Tin-site antimony (Sb_Sn) in SnSiO4 (C222_1, No. 20) (site fraction 1/4) was studied in SCAN, where its net spin moment of the cell equals 1 μB and its largest spin moment on one atom equals 0.220 μB.

TiNbCN(11-20) surface (R3m, No. 160) (d_slab = 6.1 Å) was studied in DFT (PBEsol), where its work function equals 3.82 eV.

Within DFT-LDA, neutral antisite hafnium on the molybdenum sublattice (Hf_Mo) in HfMoCN (P3m1, No. 156) (36-atom cell, μ_i = μ_i(pure element)) (remark: doubtful: it includes the strain energy of another functional's geometry) is found to have a formation energy of -0.39 eV.

Within DFT-LDA, the (100) surface of BaFe2S4 (I4/m) (7.3 Å film) (remark: doubtful) is found to have a density of states within about 0.2 eV of the Fermi level of 0.941 states/eV per atom.

Nitrogen-site carbon (C_N) (site 4 of 4) in In3Al2GaN6 (Cm, No. 8) (site fraction 1/24) was studied in PET-OMat-S+D3(BJ) (machine-learned potential), where its substitution energy equals 3.58 eV.

Within HSE06@PBE, AuAlS3(010) surface (Cc, No. 9) (d_slab = 22.5 Å) (remark: doubtful: the step to a band edge, which was taken from another method's bands, may not hold here) is found to have an ionization energy of 6.62 eV.

TiPtSiGe(010) surface (Pmc2_1, No. 26) (d_slab = 19.6 Å) was studied in r2SCAN meta-GGA (remark: doubtful: it includes the strain energy of another functional's geometry), where its surface energy equals 1.51 J/m².

β-NiAs2(100) surface (d_slab = 9.5 Å) was studied in DFT (PBE), where its calculated band gap equals 0.00 eV. Measurements on bulk NiAs2 (β, rammelsbergite, marcasite type, Pnnm) find a band gap of 0.05 eV (ceramic, approximate thermal gap from 400-500 K data, sintered sample, resistivity versus temperature).

Within PBE+D3(BJ), In2Ga2As3P (Fmm2, No. 42) (biaxially strained by -1% in the (010) plane (tetragonal {100})) is found to have a calculated gap between filled and empty levels of 0.033 eV.

Within DFT (PBE), TaNbN2(11-20) surface (P-6m2, No. 187) (d_slab = 5.8 Å) is found to have a work function of 4.24 eV.

Within DFT (PBE), Ti2SiGe(010) surface (P-6m2, No. 187) (d_slab = 3.5 Å) (remark: doubtful: it includes the strain energy of another functional's geometry) is found to have a surface energy of 1.47 J/m².

A neutral oxygen-site vacancy (V_O) (next to 2 Ir and 1 Nb) in NbWIr2O8 (Cmmm, No. 65) (cell size N_atoms = 24) was studied in DFT (PBEsol), where its mean outward shift of the defect site's first shell of neighbours equals -0.120 Å and its largest shift of a host atom equals 0.154 Å.